{"formula": "Ga2ZnPo3Te", "sg": "Cm, monoclinic", "xc": "r2SCAN", "formation energy [eV per atom]": -0.32}
{"formula": "Pt5V4Ti", "sg": "P4/mmm, tetragonal", "xc": "r2SCAN", "formation energy [eV per atom]": -0.68}
{"formula": "CuGePSe", "sg": "R3m, rhombohedral", "xc": "r²SCAN+SOC", "remark": "doubtful: it includes the strain energy of another functional's geometry", "formation energy [eV per atom]": -0.20}
{"formula": "Sn4GeTe5", "sg": "I4", "xc": "WC", "remark": "doubtful: it includes the strain energy of another functional's geometry", "formation energy [eV per atom]": -0.23}
{"formula": "CaMg6Y2", "sg": "P6/mmm", "xc": "r²SCAN+rVV10", "remark": "doubtful: it includes the strain energy of another functional's geometry", "formation energy [eV per atom]": -0.06}
{"formula": "Ta4C2SbAs", "sg": "P-6m2, hexagonal", "xc": "PBEsol", "formation energy [eV per atom]": -0.53}
{"formula": "CuAgBa2O4", "sg": "P4/mmm, tetragonal", "xc": "PBEsol", "formation energy [eV per atom]": -1.64}
{"formula": "NbZr2HfS8", "sg": "C2/m, monoclinic", "case": "isolated sheet, 1 layer", "xc": "r2SCAN", "remark": "doubtful: it includes the strain energy of another functional's geometry", "formation energy [eV per atom]": -1.60}